Simulation summary

Task: estimate the r2SCAN+U result for Ni₃GeV₄O₁₆ [P2/m, #10] (remark: the magnetic order is undecided).
Answer: maximum atomic magnetic moment μ_max 1.69 μ_B, magnetization 0.00 T and ferromagnetic stabilization energy relative to the lowest competing magnetic order -1 meV per magnetic atom

Q: What does DFT-r2SCAN give for the lanthanum iron antimonide La₃Fe₂Sb₆ [P2₁/m, #11]?
A: The maximum atomic magnetic moment μ_max is 2.84 μ_B, the magnetization is 0.00 T, the abs(P(EF)) is 0.00 % and the ferromagnetic stabilization energy relative to the lowest competing magnetic order is -141 meV per magnetic atom.

Q: What does r2SCAN+U give for CuMn7Si16O40 [P1]?
A: The maximum atomic magnetic moment μ_max is 4.18 μ_B, the magnetization is 0.07 T and the ferromagnetic stabilization energy relative to the lowest competing magnetic order is -5 meV per magnetic atom.

Task: estimate the DFT-r2SCAN result for BaIr3O6 [C2/m].
Answer: maximum atomic magnetic moment μ_max 0.16 μ_B, magnetization 0.08 T, abs(P(EF)) 70 % and ferromagnetic stabilization energy relative to the lowest competing magnetic order 6 meV per magnetic atom

Q: What does DFT-HSE06 give for Ba₁₂Sr₅RhU₆O₃₆ [P1̄, #2]?
A: The maximum atomic magnetic moment μ_max is 0.71 μ_B and the magnetization is 0.01 T.

Task: estimate the DFT-r2SCAN result for the yttrium manganese titanium oxide YMnTi₂O₆ [P4₂/nmc, #137] (remark: the magnetic order is undecided).
Answer: maximum atomic magnetic moment μ_max 4.04 μ_B, magnetization 0.11 T, abs(P(EF)) 96 % and ferromagnetic stabilization energy relative to the lowest competing magnetic order -4 meV per magnetic atom

Q: What does r2SCAN+U give for Cu4NiMn7O16 [C2221] (remark: the magnetic order is undecided)?
A: The maximum atomic magnetic moment μ_max is 3.47 μ_B, the magnetization is 0.85 T, the abs(P(EF)) is 100 % and the ferromagnetic stabilization energy relative to the lowest competing magnetic order is -9 meV per magnetic atom.

Q: What does DFT-r2SCAN give for ThNTe [P4/nmm]?
A: The maximum atomic magnetic moment μ_max is 0.32 μ_B, the magnetization is 0.09 T, the abs(P(EF)) is 16 % and the ferromagnetic stabilization energy relative to the lowest competing magnetic order is 4 meV per magnetic atom.

Q: What does DFT-r2SCAN give for the Fe-Pd compound Fe₂Pd [Fd3̄m, #227]?
A: The maximum atomic magnetic moment μ_max is 2.91 μ_B, the magnetization is 1.78 T, the abs(P(EF)) is 52 % and the ferromagnetic stabilization energy relative to the lowest competing magnetic order is 183 meV per magnetic atom.

Task: estimate the DFT-HSE06 result for the vanadium oxide V₈O₉ [P1̄, #2].
Answer: maximum atomic magnetic moment μ_max 2.12 μ_B, magnetization 0.00 T and ferromagnetic stabilization energy relative to the lowest competing magnetic order -281 meV per magnetic atom

Q: What does DFT-r2SCAN give for KTa₆Si₆N₁₅ [P6̄2m, #189] (remark: the magnetic order is undecided)?
A: The maximum atomic magnetic moment μ_max is 0.05 μ_B, the magnetization is 0.04 T and the abs(P(EF)) is 66 %.

Task: estimate the DFT-r2SCAN result for the titanium cobalt silicide Ti₄Co₇Si₄ [P4̄3m, #215].
Answer: maximum atomic magnetic moment μ_max 1.22 μ_B, magnetization 0.33 T, abs(P(EF)) 64 % and ferromagnetic stabilization energy relative to the lowest competing magnetic order 25 meV per magnetic atom